Simulation summary

TM predicts that Bi on the Mo site (next to 6 S) in NbMo3S7Se (Pm) (on 1 of 6 sublattice sites) has an electronic DOS in a window of about ±0.4 eV centered on the Fermi energy of 0.210 states/eV per atom. r2SCAN gives a (0 1 0)-oriented GdO2 surface (C2/m) (7.8 Å slab) an electron affinity of 1.09 eV. r2SCAN gives Mg2ZnCd2HgTe6 (Cm) an electron band mass of 0.13 m0. HISS predicts that CsRbNp2Cu2S6 (Amm2) has a magnetic moment of 0.50 μB/atom. r2SCAN gives the (100) surface of IrPt3 (P4/nmm) (6.9 Å film) (remark: doubtful: it includes the strain energy of another functional's geometry) a specific surface energy of 2.25 J/m2. PBEsol predicts that a (0 0 1)-oriented YRuO4 surface (P21/c) (10.8 Å slab) has an electronic DOS in a window of about ±0.2 eV centered on the Fermi energy of 0.419 states/eV per atom. r2SCAN predicts that a (1 1 0)-oriented W2Mo surface (I4/mmm) (11.1 Å slab) has a mean nearest-neighbour distance of 2.675 Å, a slab thickness d between the centres of the outermost atoms of 8.827 Å and a minimum distance between any two atoms of 2.655 Å. MACE-MPA-0 (machine-learned potential) predicts that a neutral vacancy on the La sublattice (15-fold site) in La3Cu3Al (P21/m) (28-atom host supercell, chemical potentials taken from the elemental phases) has a formation energy of 1.86 eV. mBEEF predicts that a (1 1 0)-oriented MgLaSi2 surface (I41/amd) (7.6 Å slab) (remark: doubtful) has an electronic DOS in a window of about ±0.2 eV centered on the Fermi energy of 0.331 states/eV per atom. GFN1-xTB (tight binding) predicts that a neutral native Rh interstitial in hcp Rh (36-atom host supercell, chemical potentials taken from the elemental phases) (remark: doubtful: it includes the strain energy of another functional's geometry) has a formation energy of 6.83 eV. r2SCAN predicts that a (1 1 1)-oriented Pd2P surface (Fm-3m) (9.8 Å slab) has a work function of 4.34 eV. HSE12 gives the (11-20) surface of LiAuH2 (R-3m) (4.7 Å film) a calculated electronic band gap of 2.73 eV.